First-principles data

HISS predicts that Cs2UI6 (space group P-3m1) has a net magnetization of 0.22 μB per atom. GW (G₀W₀@PBEsol) predicts that trigonal Ga8Se5S3 (space group P3m1) has a calculated widest DOS gap near the Fermi level EF of 1.949 eV and a calculated highest occupied to lowest unoccupied eigenvalue gap of 1.949 eV. hybrid DFT (HSE06) predicts that a neutral S vacancy (site 5 of 5) in Pb5Sn2S5Se2 (space group Cm) (42-atom cell) has an average outward relaxation of the first-neighbor shell around the defect of -0.102 Å and a maximum displacement of a host atom from its unrelaxed position of 0.346 Å. r²SCAN+rVV10 gives an ultrathin sheet of matlockite-type PbFI (1-layer) a cleaving energy of 0.25 J m-2. DFT (r2SCAN) gives the point defect Vac(N)^{×} (next to 2 Ge and 1 Si) in tetragonal SnGe4SiN8 (space group I-4) (cell size N_atoms = 28) a net spin magnetisation per cell of 1 Bohr magnetons and a maximum site-projected spin moment of 0.110 Bohr magnetons. r²SCAN+SOC gives a neutral K vacancy in K3WS4 (space group I-43m) (32-atom cell, from the pure elements) a formation energy E_f of 1.11 eV. vdW-DF2 predicts that the point defect Hf(Sc) in cubic LaScNi4 (space group F-43m) (1 in every 4 substituted) (remark: doubtful: it includes the strain energy of another functional's geometry) has a substitutional energy of 0.76 eV. DFT-PBEsol predicts that a (110)-oriented slab of Ba2Zn (roughly 12 angstroms thick) has an a of 5.744 Å, a lattice parameter b of 14.62 Å, a nearest-neighbor distance averaged over all atoms of 3.301 Å and a thickness between the outermost atoms of 8.605 Å. hybrid DFT (HSE06) gives a tetragonal Ti2InGa(110) slab (space group P4/mmm) (6.1 Å thick) a calculated bandgap energy of 0.00 eV. hybrid DFT (HSE06) predicts that Cd substituting for Ti (site 1 of 2) in La2Ti2SiO9 (space group C2/m) (1 in 4) has a calculated widest DOS gap near the Fermi level EF of 2.338 eV, a calculated highest occupied to lowest unoccupied eigenvalue gap of 0.960 eV, a net spin magnetisation per cell of 2 Bohr magnetons and a maximum site-projected spin moment of 0.569 Bohr magnetons. TM predicts that a monoclinic CrPd2Au6(001) slab (space group C2/m) (6.1 Å thick) (remark: not the ground state) has a work function φ of 5.10 eV. PBE0 gives the point defect Vac(Al)^{×} (site 4 of 4) in trigonal ScGaAl4N6 (space group P3m1) (cell size N_atoms = 36) (remark: doubtful: the moment doesn't fit the electron count, so bands are partly filled on this k-mesh) a calculated widest DOS gap near the Fermi level EF of 2.698 eV, a calculated highest occupied to lowest unoccupied eigenvalue gap of 0.000 eV, a net spin magnetisation per cell of 1.5 Bohr magnetons and a maximum site-projected spin moment of 0.549 Bohr magnetons. hybrid DFT (HSE06) predicts that a tetragonal SrFeCoSi2(100) slab (space group I-4m2) (5.9 Å thick) has an electronic density of states near the Fermi level (within about 0.2 eV) of 0.140 states/eV per atom, a spin polarization around the Fermi energy of 90.96 % and a maximum site-projected spin moment of 2.657 Bohr magnetons. DFT-PBEsol gives the (001) surface of SbP5 (space group P21/m) (16.3 Å film) a surface energy of 0.47 J m-2. HISS gives a tetragonal Sr4CaS5(100) slab (space group I4/mmm) (4.2 Å thick) a calculated Eg^dir of 3.941 eV. DFT-PBEsol gives the (101) surface of EuFe2Si2 (space group I4/mmm) (3.6 Å film) a calculated bandgap energy of 0.00 eV.